## Si: the Si(001) surface with 1 Cl, 1 Ge and 3 H added, structure 4f4ab0
PBEsol results
E − E_initial: -0.65 eV